Simulation summary

## AlN(10$\bar{1}$0) slab with a single H adsorbed on every top-layer N and a single NH$_2$ on every top-layer Al, band of the antisymmetric Al-N stretch of NH bonded to three Al (2 modes per cell) at the reacting site after the step N-H* + N-Hf(NH2)3* → (N)2Hf(NH2)2* + NH3 (earlier: HfCl4 binds at N-H and loses Cl as HCl, then NH3 replaces the grafted group's Cl with NH2, releasing HCl (three times)), 0.9 nm² surface cell
rev-vdW-DF2 results
remark: not checked against measurements; the product may have lower forms; less sure, as it couples to atoms that were held
infrared band strength per cell for out-of-plane polarisation: 1.5 km/mol

## CH$_3$OH* → CH$_2$OH* + H* on Ru(10$\bar{1}$5) at a TMM precoverage of 2.2 nm⁻², 1.35 nm² cell, tmm: trimethylenemethane
harmonic transition-state theory on optB88-vdW//rev-vdW-DF2 results
remark: the same calculation in rev-vdW-DF2 missed its lab check on clean surfaces' barriers; the layer rearranges into a lower form than its reference; the layer has a lower arrangement that the search missed; the barrier may be far too high, as the path may not begin at the reactant's lowest pose; counts from the reactant's rearranged layer; the top may be too high, as its layer is in a higher form than the reactant's; the search may have missed a lower arrangement of the layer
log10 of the forward rate coefficient in s⁻¹ at 200 °C: 5.6
log10 of the forward rate coefficient in s⁻¹ at 300 °C: 6.7
log10 of the forward rate coefficient in s⁻¹ at 400 °C: 7.4
log10 of the reverse rate coefficient in s⁻¹ per surface site at 300 °C, for unit coverages of the reacting species: 4.3

## Al$_3$Ti (space group #139), isolated [100] wire in vacuum, 1.58 nm in diameter,, D0₂₂ structure, 48 atoms per repeat, Al$_{36}$Ti$_{12}$
r²SCAN results
N$_{broken}$/N$_{bulk}$ for bonds no longer than 3.24 Å in the ideal cut: 18 %
fraction of atoms with CN < CN_bulk in the ideal bulk-truncated structure: 54 %

## β-Si$_3$N$_4$(0001) (NH$_2$: 6.0/nm², NH: 6.0/nm²), reaction N-H* + AlMe2Cl → N-AlMe2* + HCl (first ligand exchange), cell area 1.50 nm²
r2SCAN+rVV10 results
remark: this method missed its lab check on barriers; the saddle may be that of another motion
energy barrier relative to the adsorbed reactants: 1.81 eV
relative energy of the TS (separated reactants = 0): 0.00 eV
reverse barrier from an intermediate: 0.28 eV
overall energy barrier including desorption (largest rise from any state to a subsequent one): 2.04 eV